Formula & Space group & Case & Method & Result \\
\hline
rhombohedral MgO$_{6}$Si$_{2}$Sn & R3, #146 & sheet, 3L & HSE06+D3 & mean distance to the nearest neighbour 1.823 Å; height between the outermost atoms 17.20 Å; mean spacing of the layers 6.809 Å \\
orthorhombic Ag$_{2}$S$_{2}$SeSn(100) surface & Cmc2$_{1}$, #36 & film 18.3 angstroms in thickness & HSE06 hybrid DFT & mean distance to the nearest neighbour 2.443 Å; distance between the film's outermost nuclei 16.69 Å; shortest distance between two atoms 2.364 Å \\
cubic STeW(110) surface & F$\bar{4}$3m, #216 & film 9.0 angstroms in thickness & r2SCAN meta-GGA & mean distance to the nearest neighbour 2.477 Å; distance between the film's outermost nuclei 7.851 Å; shortest distance between two atoms 2.254 Å \\
In$_{5}$NiY$_{3}$ & - & (10-10) film, ca. 13 Å thick, in the ordered crystal's own setting, outermost In sites occupied by Cd & DFT (PBEsol) & mean distance to the nearest neighbour 2.802 Å; height between the outermost atoms 10.96 Å; distance from a replaced site to the nearest atom of the rest of the film 2.895 Å \\
tetragonal AuIrSr$_{4}$(101) surface & P4/mmm, #123 & film 16.9 angstroms in thickness & r2SCAN meta-GGA & mean distance to the nearest neighbour 3.115 Å; distance between the film's outermost nuclei 15.42 Å; shortest distance between two atoms 2.977 Å \\
PdAg2GaF6 & P-1 & (110) surface, 9.7 Å film & r2SCAN meta-GGA & mean distance to the nearest neighbour 2.000 Å; distance between the film's outermost nuclei 8.990 Å; shortest distance between two atoms 1.819 Å \\
SrS3 & Aea2 & (100) surface, 16.9 Å film & HSE06 hybrid DFT & mean distance to the nearest neighbour 2.297 Å; distance between the film's outermost nuclei 15.80 Å; shortest distance between two atoms 2.067 Å \\
TaCu2Zn3 & P4/mmm & (110) surface, 8.0 Å film & r2SCAN meta-GGA & mean distance to the nearest neighbour 2.537 Å; distance between the film's outermost nuclei 6.135 Å; shortest distance between two atoms 2.483 Å \\